Simulation summary

ordered In$_{0.25}$Ga$_{0.75}$P$_{0.5}$As$_{0.5}$ (R3m, no. 160) / LDA / formation enthalpy: -0.29 eV/atom